| compound | symmetry | case | theory | surface energy per unit area [J/m²] |
|---|---|---|---|---|
| (110) Cu2Se3Si surface | Cc | - | r²SCAN+rVV10 | 0.52 |
| MgGa | I41/a | (100) surface | r2SCAN | 0.64 |
| MgCrO4 (magnesium chromate(VI)) | Cmcm | (010) surface plane, NM calculation | r2SCAN | 0.70 |
| (10-13) Sn3Sr2Zn surface | P63/mmc | - | r2SCAN | 0.69 |